First-principles data

We ran r2SCAN+rVV10//rev-vdW-DF2 on the reaction 23 Mo(s) + Mo(N(CH3)2)4(g) → 8 Mo2C(s) + 4 Mo2N(s) + 12 H2(g) (remark: this method missed its lab check, putting depositions too far uphill) and found that its electronic contribution to the reaction energy is -4.98 eV, its free energy change of the reaction at 200 °C, 1 bar of each gas is -13.84 eV, its free energy change of the reaction at 300 °C, 1 bar of each gas is -15.09 eV and its free energy change of the reaction at 400 °C, 1 bar of each gas is -16.40 eV.
When the F-43m GaAs host with tin incorporated at 1.56% of the gallium lattice positions (3.4×10²⁰ cm⁻³) (periodically doped with neutral impurities, r2SCAN cell parameters from before doping, excluding SOC) is calculated with LAK on r2SCAN geometries (remark: not checked against measurements), the Fermi energy referenced to the CBM (RBA, dopant-free host, same electron density) is 0.479 eV and the DOS(EF) of the pristine host under equivalent rigid-band electron doping is 2.5e+21 per eV per cm³.